We ran transition-state theory on r²SCAN+rVV10 on the reaction O-CrO2Cl* + H2O → O-CrO2(OH)* + HCl (co-reactant's ligand exchange; following O-H* + CrO2Cl2 → O-CrO2Cl* + HCl; the grafted Cr is bonded to one O of the surface) on α-cristobalite SiO2(101) with 4.9 single silanols per nm² (1.63 nm² cell) (remark: this method missed its lab check on barriers; the products lie above the transition state) and found that its log10 r (r in s⁻¹ per free site), from the gas phase at 1 Torr and 100 °C is 0.0, its log10 r (r in s⁻¹ per free site), from the gas phase at 1 Torr and 200 °C is 0.5, its log10 r (r in s⁻¹ per free site), from the gas phase at 1 Torr and 300 °C is 0.9, its log10 r (r in s⁻¹ per free site), from the gas phase at 1 Torr and 400 °C is 1.2, its log10 of the rate constant in s⁻¹ from the adsorbed state at 100 °C is 2.6 and its log10 of the rate constant in s⁻¹ from the adsorbed state at 200 °C is 4.9.
When a Ga atom (bonded to 5 O; 3.66 Å from the defect) at an O vacancy holding one H (charge +1; as H on metal; the missing O was bonded to 3 Ga; nearest metals Ga at 2.0 Å, Ga at 2.0 Å, Ga at 2.2 Å, Ga at 3.1 Å and Ga at 3.3 Å) in a-Ga$_2$O$_3$ is calculated with r2SCAN meta-GGA (remark: not checked against measurements; a learned potential made the glass; without the cell's charged background, about 0.2 eV higher per unit of positive charge; with the core hole its sign may differ), the Ga 1s binding energy shift without final-state effects, relative to the Ga average in the defect-free film is 0.30 eV and the initial-state Ga 1s core-level binding energy shift relative to the same atom in the defect-free structure is 0.14 eV.
When a Zn atom (bonded to 4 O at 1.93 to 2.03 Å) in amorphous InZnO_x (In/Zn = 1/2) (quenched structure 7, no defects) is calculated with LAK on r²SCAN geometries (remark: such values missed their lab check; a learned potential made the glass; the sign means little, as η is near 1), the ⁶⁷Zn quadrupole coupling C_Q (eQV_zz/h) is 17.0 MHz.
When Os substituting for Sn in rutile stannic oxide (overall spin moment 1 μB when the defect charge is +3, 0 μB when it is +2) is calculated with DD-r²SCAN (remark: a lower electronic state was found; such values missed their lab check), the Franck–Condon relaxation energy in charge state +3 after a vertical transition from charge state +2 is 0.77 eV, the S$_{HR}$ in charge state +3, from the geometry of charge state +2 is 20, the effective vibrational energy ħΩ of the charge +3 state along the +3/+2 configuration coordinate is 30 meV, the Franck–Condon relaxation energy in charge state +2 after a vertical transition from charge state +3 is 0.81 eV, the S$_{HR}$ in charge state +2, from the geometry of charge state +3 is 20 and the effective vibrational energy ħΩ of the charge +2 state along the +3/+2 configuration coordinate is 32 meV.
When a C atom (bonded to H, 2 C and Pt; one of 2 alike) of intact adsorbed Pt(MeCp)Me3 on pristine β-Si$_3$N$_4$(0001) (adsorbate coverage of 0.67 per nm²) is calculated with PBEsol ΔSCF on r²SCAN+rVV10 geometries (remark: its lab check passed, but had no case like this; the surface is metastable, as it has a lower form; partly dissociated, with a bond stretched by over 18%; at best metastable, as a reacted form is lower), the C 1s BE (vs. E$_{vac}$ of the adsorbate-free surface, one-point calibration to experiment) is 290.22 eV.
We ran transition-state theory with Eckart tunneling on ωB97M-V//ωB97X-D3(BJ) on the gas-phase oxidative addition Rh(EtCp)(CO) + H2O → RhH(EtCp)(OH)(CO) (remark: this method missed its lab check on rates; may be far slower at low pressure) and found that its log10 of the high-pressure-limit rate constant (cm³ molecule⁻¹ s⁻¹) at 100 °C is -16.8, its log10 of the high-pressure-limit rate constant (cm³ molecule⁻¹ s⁻¹) at 200 °C is -16.3, its log10 of the high-pressure-limit rate constant (cm³ molecule⁻¹ s⁻¹) at 300 °C is -15.9 and its log10 of the high-pressure-limit rate constant (cm³ molecule⁻¹ s⁻¹) at 400 °C is -15.6.
We ran r²SCAN+rVV10//rev-vdW-DF2 on the reaction Rh(CH2CHCHCH2)(Cp)* → Rh(cyclo[CCHCHCHCH])(CH2CHCHCH2)* + H* on Rh(100) (remark: this method puts whole depositions too far uphill; an adsorbate's ring lies on the surface, and has nearly left its metal) and found that its ΔE$_r$ (each adsorbed species calculated separately) is -0.67 eV.
We ran r²SCAN+rVV10 on a free-standing (0001) film of 7 cation layers cut from wurtzite (P63mc) GaN (2×2 cell, with 3 × (OH⁻ added on the positive face and H⁺ added on the negative face), doped with 1 Y for Ga per 35 Å² cell, dopants in the middle layers) (remark: not checked against measurements; sensitive to the arrangement of H; the k-mesh can miss a band edge) and found that its ionization energy I at the face with positive polarization charge is 5.15 eV, its ionisation potential at the negatively polarised face is 4.30 eV, its electron affinity of the positive polar surface is 2.93 eV, its electron affinity χ of the negatively poled surface is 2.08 eV and its calculated E$_{gap}$ (counting any surface states) is 2.22 eV.
When wurtzite AlN with 16.7% Be and 16.7% Ti on the cation sublattice (0 GPa, one Al$_{32}$Be$_8$Ti$_8$N$_{48}$ quasirandom supercell, spatially uniform +P to −P switching through P6_3/mmc) is calculated with r²SCAN+rVV10 (remark: this method missed its lab check; real films switch at far lower fields), the intrinsic coercive field for forward switching, from the steepest slope of the energy path is 16.6 MV/cm and the E$_c$,int from the path's maximum slope, backward direction is 16.5 MV/cm.
When a C atom (in C5H7O2; bonded to O and 2 C; one of 2 alike) of reacted acetylacetone (enol) (split into C5H7O2 (on La) and H (on O)) on bare hexagonal La2O3(0001) (coverage 0.83 per nm²) is calculated with HSE06 ΔSCF on r²SCAN+rVV10 geometries (remark: its lab check passed, but had no case like this; other products may be lower; a little less sure, as it converged slowly), the C 1s BE (vs. E$_{vac}$ of the adsorbate-free surface, one-point calibration to experiment) is 291.95 eV.
We ran HSE06 hybrid DFT on Fe substituting for Ti in rutile titania (overall spin moment 4 μB when the defect charge is 0, 5 μB when it is -1) (remark: depends on the cell's size; from an extrapolated curve; such values missed their lab check) and found that its Franck–Condon relaxation energy in charge state 0 after a vertical transition from charge state -1 is 1.08 eV and its S$_{HR}$ in charge state 0, from the geometry of charge state -1 is 28.
We ran PBEsol ΔSCF on r²SCAN geometries on a complex of an As monovacancy and C substituting for As in B3 aluminium arsenide (charge 0, atom: As with 4 Al at 2.46 to 2.49 Å, 3.9 Å from the defect) (remark: such values missed their lab check; one k-point can split like atoms by about 0.3 eV) and found that its change in arsenic 3d binding energy from its perfect-crystal value is 0.11 eV.